{"formula": "H-transfer step from adsorbed CH3CNCH3 to the Ru(10-11) surface, CH3CNCH3* → CH3NCCH2* + H*", "xc": "harmonic transition-state theory on RPBE//rev-vdW-DF2", "log₁₀ of the forward rate constant k_f (s⁻¹) at 200 °C": 8.4, "log₁₀ of the forward rate constant k_f (s⁻¹) at 300 °C": 9.2, "log₁₀ of the forward rate constant k_f (s⁻¹) at 400 °C": 9.7, "common logarithm of the rate constant of the back reaction in s⁻¹ per site, at 300 °C and unit coverages": 7.3}